First-principles data

[RPBE//rev-vdW-DF2] H loss from CHC* to give C2* and H* on the Si-terminated (10-12) facet of NbSi2 already carrying 11.7 Si adatoms per nm², lateral cell area: 1.53 nm² (remark: the layer has a lower arrangement that the search missed; the barrier may be too high, as the path starts above the reactants' lowest state; the surface itself rearranges; a lower path, on which other bonds change too, may exist): ETS(covered) − ETS(clean), both relative to the gas phase = 1.16 eV
[optB88-vdW//rev-vdW-DF2] decomposition of adsorbed Zn(C2H5)2 to adsorbed Zn(C2H5) and adsorbed C2H5 on Ru(0001) with 11.8 preadsorbed F atoms per nm², lateral cell area: 1.02 nm² (remark: the same calculation in rev-vdW-DF2 missed its lab check on clean surfaces' barriers; only an estimate, as no saddle converged; a reactant or product has no intact minimum; the clean surface's value is doubtful; it binds differently on the clean surface): ETS(covered) − ETS(clean), both relative to the gas phase = -0.85 eV
[RPBE//rev-vdW-DF2] the reaction CH3OH* → CH3* + OH* on Mo(110) precovered with 1.7 PhEt per nm², 1.75 nm² cell, PhEt: ethylbenzene (remark: the search may have missed a lower arrangement of the layer; the clean surface's cell may differ in width): ETS(covered) − ETS(clean), both relative to the gas phase = 0.24 eV
[optB88-vdW//rev-vdW-DF2] reaction Pt(PF3)* → Pt* + PF3* on Si-terminated PtSi(011) (axes b < a < c) precovered with 12.7 Pt per nm², lateral cell area: 1.58 nm² (remark: the same calculation in rev-vdW-DF2 missed its lab check on clean surfaces' barriers; the layer has a lower arrangement that the search missed; the barrier may be far too high, as the path may not begin at the reactant's lowest pose; the surface itself rearranges; counts from the reactant's rearranged layer; the top may be too high, as its layer is in a higher form than the reactant's; the layer is metastable; only an estimate, as no saddle converged): ETS(covered) − ETS(clean), both relative to the gas phase = -1.04 eV
[r²SCAN+rVV10//rev-vdW-DF2] reaction AlH(CH3)2* → Al(CH3)2* + H* on Al-terminated RuAl(100) precovered with 1.9 chd per nm², 1.61 nm² cell, chd: 1,3-cyclohexadiene (remark: the same calculation in rev-vdW-DF2 missed its lab check on clean surfaces' barriers; the program warned about an electronic state; the clean surface's cell may differ in width): ETS(covered) − ETS(clean), both relative to the gas phase = -0.11 eV
[RPBE//rev-vdW-DF2] the reaction chd* → cyclo[CH2CHCHCHCHCH]* + H* on Rh(111) precovered with 2.5 Me-amd per nm², 1.57 nm² cell, Me-amd: N,N'-dimethylacetamidinate, chd: 1,3-cyclohexadiene (remark: the clean surface's cell may differ in width; the clean surface's value is doubtful): ETS(covered) − ETS(clean), both relative to the gas phase = 2.09 eV
[RPBE//rev-vdW-DF2] SiH3Cl(ads) → SiH2Cl(ads) + H(ads) on RhSi(011) (MnP structure, b < a < c), Si termination, Si precoverage 12.6 nm⁻², lateral cell area: 1.58 nm² (remark: the search may have missed a lower arrangement of the layer; it binds differently on the clean surface): ETS(covered) − ETS(clean), both relative to the gas phase = 0.36 eV
[rev-vdW-DF2] dissociation of adsorbed CH3CH2OH into adsorbed CH3CHOH and H on CH2CHCH2-precovered Ir(111) (2.9 CH2CHCH2 per nm²), lateral cell area: 1.03 nm² (remark: this method missed its lab check on clean surfaces' barriers; it binds differently on the clean surface): ETS(covered) − ETS(clean), both relative to the gas phase = 0.39 eV
[r²SCAN+rVV10//rev-vdW-DF2] reaction Ni(CH2CHCH2)2* → Ni(CH2CHCH2)* + CH2CHCH2* on Ni-terminated δ-Ni2Si(100) (axes b < a < c) precovered with 5.7 Cl per nm², lateral cell area: 1.05 nm² (remark: the same calculation in rev-vdW-DF2 missed its lab check on clean surfaces' barriers; the saddle has no imaginary mode on a rigid slab; close to its periodic image, so may depend on the cell's size; it binds differently on the clean surface): ETS(covered) − ETS(clean), both relative to the gas phase = 1.52 eV
[rev-vdW-DF2] the reaction Si2Cl6* → 2 SiCl3* on Si-terminated C54-TiSi2(111) precovered with 1.7 C6H6 per nm², 1.82 nm² cell (remark: this method missed its lab check on clean surfaces' barriers; only an estimate, as no saddle converged; the clean surface's cell may differ in width; the clean surface's value is doubtful): ETS(covered) − ETS(clean), both relative to the gas phase = -0.52 eV
[r²SCAN+rVV10//rev-vdW-DF2] reaction Al(CH3)3* → Al(CH3)2* + CH3* on Al-terminated θ-CuAl2(001) precovered with 2.2 Me-amd per nm², 1.83 nm² cell, Me-amd: N,N'-dimethylacetamidinate (remark: the same calculation in rev-vdW-DF2 missed its lab check on clean surfaces' barriers; the layer has a lower arrangement that the search missed; the clean surface's cell may differ in width): ETS(covered) − ETS(clean), both relative to the gas phase = 0.22 eV
[r²SCAN+rVV10//rev-vdW-DF2] reaction Ni(dmap)2* → Ni(CH3N(CH3)CH2C(CH3)O)(dmap)* + H* on Ni/Si-terminated NiSi(111) precovered with 5.2 Cl per nm², 1.54 nm² cell, dmap: 1-dimethylamino-2-propoxide (remark: the same calculation in rev-vdW-DF2 missed its lab check on clean surfaces' barriers; the layer rearranges into a higher form than its reference, and a lower one may exist; the search may have missed a lower arrangement of the layer; it binds differently on the clean surface): ETS(covered) − ETS(clean), both relative to the gas phase = 1.83 eV
[optB88-vdW//rev-vdW-DF2] dissociation of adsorbed SiH3Cl into SiH3* and Cl* on the Co/Si-terminated (100) surface of CoSi at an EtCp precoverage of 1.9 nm⁻², lateral cell area: 1.56 nm² (remark: the same calculation in rev-vdW-DF2 missed its lab check on clean surfaces' barriers; the clean surface's value is doubtful; the clean surface's cell may differ in width): ETS(covered) − ETS(clean), both relative to the gas phase = -0.14 eV
[optB88-vdW//rev-vdW-DF2] surface reaction SiHCl3* → SiHCl2* + Cl* on CsCl-type RuSi (110), Ru/Si-terminated, carrying 12.3 O per nm² beforehand, lateral cell area: 0.97 nm² (remark: the same calculation in rev-vdW-DF2 missed its lab check on clean surfaces' barriers; the layer has a lower arrangement that the search missed; the barrier may be too high, as the path starts above the reactants' lowest state; the surface itself rearranges; counts from the reactant's rearranged layer; the top may be too high, as its layer is in a higher form than the reactant's; the search may have missed a lower arrangement of the layer; may include a further rebuilding of the surface; the clean surface's value is doubtful; it binds differently on the clean surface): ETS(covered) − ETS(clean), both relative to the gas phase = 2.21 eV
[r²SCAN+rVV10//rev-vdW-DF2] the reaction Mo((CH3)3CN)2(N(CH3)2)2* → Mo(CH3C(CH2)(CH3)N)((CH3)3CN)(N(CH3)2)2* + H* on Si-terminated tetragonal MoSi2(112) precovered with 4.8 CH3 per nm², 1.65 nm² cell (remark: the same calculation in rev-vdW-DF2 missed its lab check on clean surfaces' barriers; the surface itself rearranges; the layer rearranges into a higher form than its reference, and a lower one may exist; it binds differently on the clean surface): ETS(covered) − ETS(clean), both relative to the gas phase = 2.95 eV
[RPBE//rev-vdW-DF2] fragmentation of adsorbed WOF4 into adsorbed WF4 and one oxygen adatom on the Si-terminated (112) face of tetragonal WSi2 with silicon predeposited at an areal density of 14.5 atoms/nm², lateral cell area: 1.24 nm² (remark: the search may have missed a lower arrangement of the layer; only an estimate, as no saddle converged; the clean surface's value is doubtful): ETS(covered) − ETS(clean), both relative to the gas phase = -0.97 eV
[RPBE//rev-vdW-DF2] reaction TiCpCl3* + H* → TiCpCl2* + HCl* on Al-terminated Al3Ti(110) precovered with 17.1 H per nm², lateral cell area: 1.4 nm² (remark: the layer rearranges into a higher form than its reference, and a lower one may exist; the search may have missed a lower arrangement of the layer; the clean surface's value is doubtful; it binds differently on the clean surface): ETS(covered) − ETS(clean), both relative to the gas phase = 1.54 eV
[optB88-vdW//rev-vdW-DF2] dissociation of adsorbed Al(CH3)2Cl into adsorbed Al(CH3)Cl and CH3 on Al-terminated Al3Ta(110) with 7.2 preadsorbed Br atoms per nm², lateral cell area: 1.4 nm² (remark: the same calculation in rev-vdW-DF2 missed its lab check on clean surfaces' barriers; the barrier may be far too high, as the path may not begin at the reactant's lowest pose; the surface itself rearranges; counts from the reactant's rearranged layer; the top may be too high, as its layer is in a higher form than the reactant's; may include a further rebuilding of the surface; it binds differently on the clean surface; the clean surface's value is doubtful): ETS(covered) − ETS(clean), both relative to the gas phase = 1.70 eV
[r²SCAN+rVV10//rev-vdW-DF2] CH3CH(CH2)CH3 dissociation step Al(CH3CH(CH2)CH3)3* → Al(CH3CH(CH2)CH3)2* + CH3CH(CH2)CH3* on Al/Ni-terminated NiAl(110), Cl precoverage 6.1 nm⁻², lateral cell area: 1.64 nm² (remark: the same calculation in rev-vdW-DF2 missed its lab check on clean surfaces' barriers; the saddle has no imaginary mode on a rigid slab; the layer rearranges into a higher form than its reference, and a lower one may exist; the search may have missed a lower arrangement of the layer; the saddle is mainly another motion than the bond's breaking; it binds differently on the clean surface): ETS(covered) − ETS(clean), both relative to the gas phase = 0.57 eV
[RPBE//rev-vdW-DF2] reaction Sc(MeCp)3* → Sc(MeCp)2* + (MeCp)* on Al/Sc-terminated Al3Sc(111) precovered with 15.3 Al per nm², lateral cell area: 2.03 nm² (remark: the barrier may be too high, as the path starts above the reactants' lowest state; only an estimate, as no saddle converged; the clean surface's value is doubtful): ETS(covered) − ETS(clean), both relative to the gas phase = 0.33 eV